Computed values

diffusion of the pair of substitutional Mg and a vacancy on Ti sites in bulk C54 TiSi2
functional: RPBE
remark: not checked against measurements
migration energy: 3.72 eV

Ni2Si (space group Pnma), Ga migration by the vacancy mechanism, on Ni's site, paired with a vacancy of Ni, axes b < a < c
functional: optB86b-vdW on r²SCAN geometries
remark: not checked against measurements; activation energies built on it missed their lab check
E_m along [010]: 1.16 eV
upper-bound activation energy for migration in three dimensions: 1.34 eV
energy of the highest solute–vacancy exchange transition state above the lowest-energy solute–vacancy pair: 1.06 eV

diffusion of the pair of substitutional C and a vacancy on Si sites along the (103)[010] symmetric tilt grain boundary in C11b WSi2
functional: r²SCAN
remark: not checked against measurements
activation energy for migration along [010]: 2.23 eV
activation energy for migration along [-301]: 3.41 eV
lowest-direction migration energy relative to bulk: 0.50 eV
migration barrier in the easiest direction minus the bulk's, plus the segregation energy: -2.12 eV

tantalum disilicide (TaSi2) (space group #180), interstitial rhodium diffusion
functional: optB86b-vdW on r²SCAN geometries
remark: not checked against measurements
E_m along [100]: 1.85 eV
3D migration barrier: 2.14 eV
formation energy of the highest transition state for Rh migration, referenced to bulk Rh: 4.00 eV

Ru2Al3 (space group I4/mmm), Pt migration by the vacancy mechanism, on Ru's site, paired with a vacancy of Ru
functional: PBEsol on r²SCAN geometries
remark: not checked against measurements; an upper bound; activation energies built on it missed their lab check
migration barrier within the (001) plane: 3.38 eV
upper-bound activation energy for migration in three dimensions: 6.86 eV
energy of the highest solute–vacancy exchange transition state above the lowest-energy solute–vacancy pair: 3.10 eV

theta-aluminium oxide, interstitial gold diffusion, path: the lowest for long-range travel along one line, charge +1
functional: r²SCAN
remark: not checked against measurements
migration barrier: 0.41 eV

hafnium(III) nitride (HfN) (space group #225), interstitial rhodium diffusion
functional: PBEsol on r²SCAN geometries
remark: not checked against measurements
3D migration barrier: 0.73 eV
formation energy of the highest transition state for Rh migration, referenced to bulk Rh: 9.30 eV
E_int − E_min, with E_int for the true interstitial and E_min for the lowest-energy form, on a host site: 0.52 eV
diffusion barrier between interstitial sites, excluding paths that rest on a host atom's site: 0.21 eV

molybdenum monophosphide (MoP) (space group #187), vanadium diffusion via vacancies, on the Mo sublattice, in a pair with one Mo vacancy
functional: RPBE on r²SCAN geometries
remark: not checked against measurements; activation energies built on it missed their lab check
migration barrier within the (001) plane: 3.81 eV
upper-bound activation energy for migration in three dimensions: 5.07 eV
energy of the highest solute–vacancy exchange transition state above the lowest-energy solute–vacancy pair: 2.91 eV

cubic scandium(III) oxide, interstitial germanium diffusion, path: the lowest for long-range travel, charge 0
functional: HSE
remark: not checked against measurements
migration barrier: 1.41 eV
migration volume (positive if pressure raises the barrier): 5.0 Å^3
biaxial strain sensitivity of the activation energy for migration, (001) plane, tension positive, signed minimum over orientations: -178 meV/%
strain derivative of the migration barrier for biaxial strain in the (001) plane (tensile positive), maximum over orientations: 97 meV/%
min. dE_m/dε over orientations (uniaxial stress ∥ [110], tensile ε > 0): -68 meV/%
(∂E_m/∂ε)_max over orientations, uniaxial stress along [110], tension positive: 103 meV/%

IrAl (space group Pm-3m), Ge migration by the vacancy mechanism, on Al's site, paired with a vacancy of Al
functional: PBEsol on r²SCAN geometries
remark: not checked against measurements; an upper bound; activation energies built on it missed their lab check
3D migration barrier: 2.47 eV
energy of the highest solute–vacancy exchange transition state above the lowest-energy solute–vacancy pair: 1.63 eV

zirconium boride (ZrB2) (space group #191), interstitial beryllium diffusion
functional: RPBE on r²SCAN geometries
remark: not checked against measurements
migration barrier within the (001) plane: 1.46 eV
3D migration barrier: 1.67 eV
E_int − E_min, with E_int for the true interstitial and E_min for the lowest-energy form, on a host site: 0.16 eV
diffusion barrier between interstitial sites, excluding paths that rest on a host atom's site: 1.30 eV

diffusion of the pair of substitutional Sn and a vacancy on Si sites along the Σ11 (113)[1-10] symmetric tilt grain boundary in fluorite NiSi2
functional: r²SCAN
remark: not checked against measurements
activation energy for migration along [1-10]: 2.13 eV
activation energy for migration along [33-2]: 3.16 eV
lowest-direction migration energy relative to bulk: 0.64 eV
migration barrier in the easiest direction minus the bulk's, plus the segregation energy: -0.82 eV

copper (Cu) (space group #225), rhodium diffusion via vacancies, on the Cu sublattice, in a pair with one Cu vacancy
functional: RPBE on r²SCAN geometries
remark: not checked against measurements
3D migration barrier: 1.13 eV
energy of the highest solute–vacancy exchange transition state above the lowest-energy solute–vacancy pair: 1.13 eV
binding energy of the solute–vacancy pair (positive values mean binding): 0.00 eV

BN (space group F-43m), Ta migration by the interstitial mechanism, path: the lowest for long-range travel, charge +2
functional: HSE
remark: not checked against measurements
migration barrier: 2.40 eV
migration volume (positive if pressure raises the barrier): 0.9 Å^3
biaxial strain sensitivity of the activation energy for migration, (001) plane, tension positive, signed minimum over orientations: -58 meV/%
strain derivative of the migration barrier for biaxial strain in the (001) plane (tensile positive), maximum over orientations: 0 meV/%
min. dE_m/dε over orientations (uniaxial stress ∥ [110], tensile ε > 0): -183 meV/%
(∂E_m/∂ε)_max over orientations, uniaxial stress along [110], tension positive: 139 meV/%

diffusion of the interstitial H along the coincidence interface of Si-terminated CoSi2(111) with N-terminated wurtzite AlN(000-1), periodic interface cell with 9:13 surface cells, 13.9° between the lattices, AlN strain 0.7% × 0.7%
functional: r²SCAN
remark: this method missed its lab check; an idealized interface
activation energy for migration along [-101]: 1.02 eV
activation energy for migration along [1-21]: 1.02 eV
lowest-direction migration energy relative to bulk: 0.82 eV
migration barrier in the easiest direction minus the bulk's, plus the segregation energy: -0.19 eV

diffusion of the pair of substitutional Cl and a vacancy on Al sites along the Σ5 (210)[001] symmetric tilt grain boundary in L12 Al3Sc
functional: GGA-PBEsol
remark: not checked against measurements
activation energy for migration along [001]: 1.58 eV
activation energy for migration along [1-20]: 1.73 eV
lowest-direction migration energy relative to bulk: 0.07 eV
migration barrier in the easiest direction minus the bulk's, plus the segregation energy: -2.23 eV

diffusion of the Al self-interstitial along the coincidence interface of RuAl(110) with N-terminated TiN(111), periodic interface cell with 13:21 surface cells, 11.3° between the lattices, TiN strain 1.7% × -1.2%
functional: RPBE
remark: the same calculation in r2SCAN missed its lab check; an idealized interface
activation energy for migration along [001]: 1.69 eV
activation energy for migration along [1-10]: 1.69 eV

diffusion of the pair of substitutional As and a vacancy on Si sites along the coincidence interface of C54 TiSi2(001) with Si-terminated 3C-SiC(111), coincidence cell of 3:7 surface cells, in-plane misorientation 10.7°, SiC slab strained by 1.6% and 1%, a axis shortest and c axis longest
functional: GGA-PBEsol
remark: the same calculation in r2SCAN missed its lab check; an idealized interface
activation energy for migration along [110]: 1.80 eV
E_a for in-plane migration perpendicular to [110]: 1.80 eV
lowest-direction migration energy relative to bulk: 1.02 eV
migration barrier in the easiest direction minus the bulk's, plus the segregation energy: -0.87 eV

TaN (space group P-6m2), Sn migration by the vacancy mechanism, on N's site, paired with a vacancy of N
functional: optB86b-vdW on r²SCAN geometries
remark: not checked against measurements; a structure wasn't relaxed in its final electronic state; activation energies built on it missed their lab check
migration barrier within the (001) plane: 4.34 eV
upper-bound activation energy for migration in three dimensions: 5.73 eV
energy of the highest solute–vacancy exchange transition state above the lowest-energy solute–vacancy pair: 3.56 eV

diffusion of the pair of substitutional S and a vacancy on Ru sites along the Σ9 (221)[1-10] symmetric tilt grain boundary in CsCl-type RuAl
functional: RPBE
remark: not checked against measurements; a path might leave an antisite behind
activation energy for migration along [1-10]: 1.87 eV
activation energy for migration along [11-4]: 2.92 eV

Re (space group P63/mmc), Pd migration by the vacancy mechanism, on Re's site, paired with a vacancy of Re
functional: r²SCAN
remark: not checked against measurements
migration barrier within the (001) plane: 1.88 eV
upper-bound activation energy for migration in three dimensions: 1.97 eV
energy of the highest solute–vacancy exchange transition state above the lowest-energy solute–vacancy pair: 1.88 eV
binding energy of the solute–vacancy pair (positive values mean binding): 0.09 eV

niobium diboride (NbB2) (space group #191), silver diffusion via vacancies, on the Nb sublattice, in a pair with one Nb vacancy
functional: optB86b-vdW on r²SCAN geometries
remark: not checked against measurements; an upper bound; activation energies built on it missed their lab check
migration barrier within the (001) plane: 5.39 eV
upper-bound activation energy for migration in three dimensions: 7.99 eV
energy of the highest solute–vacancy exchange transition state above the lowest-energy solute–vacancy pair: 0.36 eV

cassiterite (tin(IV) oxide), V_Sn-mediated Ge_Sn diffusion, path: the lowest for long-range travel, charge -4
functional: r²SCAN
remark: depends on the cell's size; not checked against measurements
migration barrier: 2.70 eV

tantalum diboride (TaB2) (space group #191), vanadium diffusion via vacancies, on the Ta sublattice, in a pair with one Ta vacancy
functional: r²SCAN
remark: not checked against measurements; the ideal crystal is unstable in this method; activation energies built on it missed their lab check
migration barrier within the (001) plane: 5.71 eV
upper-bound activation energy for migration in three dimensions: 8.32 eV
energy of the highest solute–vacancy exchange transition state above the lowest-energy solute–vacancy pair: 4.02 eV